First-principles data

Calculations on Y6SnAs2Te3 (space group C2/m) with r2SCAN+rVV10 yield a volume of 27.7 Å³/atom. Calculations on AgCu3Ta4O12 (space group #204) with HSE06 hybrid DFT yield a calculated band gap of 1.24 eV. Calculations on CrW2TeO12 (space group #1) with r2SCAN meta-GGA yield a mean Bader charge (Cr) of 2.28 e, a mean Bader charge (W) of 3.15 e, a mean Bader charge (Te) of 3.61 e and a mean Bader charge (O) of -1.02 e. Calculations on TaNb12Sb3 (space group #47) with r2SCAN meta-GGA yield an electrons per atom (filled shells, Sb 5p) of 3.3 and a band centre from the Fermi level (filled shells, Sb 5p) of -4.26 eV. Calculations on Ca3Au4Zn7 (space group C2/m) with r2SCAN meta-GGA yield a mean Bader basin volume (Ca) of 13.6 Å³, a mean Bader basin volume (Au) of 27.4 Å³ and a mean Bader basin volume (Zn) of 16.3 Å³. With r2SCAN meta-GGA, we obtain for IrCuSn4 (space group I4/mcm) a reflectance (450 nm) of 59 %, a reflectance (550 nm) of 60 %, a reflectance (633 nm) of 59 % and a reflectance (650 nm) of 60 %. With r2SCAN+rVV10, we obtain for CF4 (space group #15) an electrons per atom (filled shells, C 2p) of 1.1, a band centre from the valence band top (filled shells, C 2p) of -5.78 eV, an electrons per atom (filled shells, F 2p) of 5.3 and a band centre from the valence band top (filled shells, F 2p) of -2.14 eV. With r2SCAN+rVV10, we obtain for Cs2LiAsBr6 (space group #225) an electron density of states mass of 1.3 m_e, an effective density of conduction states at 300 K of 3.6e+19 per cm³, a distance to the next conduction band of 1.11 eV, a hole mass of 1.4 m_e, a hole density of states mass of 6.5 m_e and an effective density of valence states at 300 K of 4.1e+20 per cm³. With r2SCAN meta-GGA, we obtain for K3Na2IrO6 (space group #12) a sizes of spin moments (with spin-orbit coupling, Ir) of 0.72 μB and a net spin moment (with spin-orbit coupling) of 1.86 μB per formula unit. With r2SCAN shifted to the HSE06 gap, we obtain for Li3EuMnN3 (space group #148) a refractive index at long wavelengths of 3.38, an electronic permittivity of 11.5, a refractive index at 589 nm of 1.80, a birefringence at long wavelengths of 1.089, a birefringence at 589 nm of 0.977 and an onset of direct absorption at 1 per μm of 1.16 eV. With r2SCAN meta-GGA, we obtain for LaY2ZrO (space group #123) a nearest neighbours (Y–O) of 2.37 Å, a nearest neighbours (La–O) of 2.65 Å and a nearest neighbours (La–Zr) of 3.35 Å. With r2SCAN meta-GGA, we obtain for La2Pt6AlSi (space group Pmmn) a nearest neighbours (Pt–Si) of 2.41 Å, a nearest neighbours (Pt–Al) of 2.49 Å and a nearest neighbours (La–Pt) of 3.10 Å. With r2SCAN+U+rVV10, we obtain for Cr3SBr4Cl3 (space group P3m1) a site moments (Cr) of 2.84 μB and a site moments (S) of -0.18 μB. Calculations on Cu2CdSiSeS3 (space group #8) with r2SCAN meta-GGA yield a hole mass (normal to the bc plane) of 0.90 m_e, a hole mass (along b) of 1.1 m_e and a hole mass (along c) of 1.5 m_e. With r2SCAN+rVV10, we obtain for KAg2IrCl6 (space group #148) a volume of 25.9 Å³/atom. Calculations on Nb2IrB2 (space group #127) with r2SCAN meta-GGA yield an interband ε2 (0.5 eV) of 47, an interband ε2 (0.75 eV) of 41, an interband ε2 (1 eV) of 35, an interband ε2 (1.25 eV) of 22, an interband ε2 (1.5 eV) of 20 and an interband ε2 (2 eV) of 22. With r2SCAN+rVV10, we obtain for Ba(OH)2·H2O (space group #26) an electrons per atom (filled shells, Ba 5p) of 5.9, a band centre from the valence band top (filled shells, Ba 5p) of -10.12 eV, an electrons per atom (filled shells, O 2p) of 5.2, a band centre from the valence band top (filled shells, O 2p) of -2.34 eV, an electrons per atom (filled shells, H 1s) of 0.3 and a band centre from the valence band top (filled shells, H 1s) of -5.78 eV. With r2SCAN meta-GGA, we obtain for Sc3MgO (space group #47) a mean Bader basin volume (Sc) of 17.6 Å³, a mean Bader basin volume (Mg) of 26.2 Å³ and a mean Bader basin volume (O) of 12.4 Å³. Calculations on CaZrB4 (space group P6/mmm) with r2SCAN meta-GGA yield a resistivity times mean free path along worst axis of 20.3 ×10⁻¹⁶ Ω m². With r2SCAN meta-GGA, we obtain for NiAgAl2 (space group #123) a permittivity at 633 nm (ε1) of -3.8 and a permittivity at 633 nm (ε2) of 19. Calculations on Tl2ZnV3F12 (space group #12) with r2SCAN+U yield a nearest neighbours (V–F) of 1.91 Å, a nearest neighbours (Zn–F) of 2.00 Å and a nearest neighbours (Tl–F) of 2.77 Å. Calculations on YScCuAg (space group P4mm) with r2SCAN meta-GGA yield a mean Bader charge (Y) of 1.52 e, a mean Bader charge (Sc) of 1.51 e, a mean Bader charge (Cu) of -1.56 e and a mean Bader charge (Ag) of -1.47 e. Calculations on Na2In2SeS3 (space group #5) with r2SCAN+rVV10 yield an electron mass (at 2° from the normal to the bc plane) of 0.28 m_e and an electron mass (across that direction) of 0.29 m_e. With r2SCAN meta-GGA, we obtain for Zr6MnRu5 (space group #71) a reflectance (450 nm) of 51 %, a reflectance (550 nm) of 54 %, a reflectance (633 nm) of 55 % and a reflectance (650 nm) of 55 %.